Simulation summary

PdCuAuIn [Pmmm, #47], at p = 4.5 GPa
functional: DFT (r2SCAN)
maximum distance from Pd to its first-shell neighbors: 2.859 Å
relative volume change: -2.884 %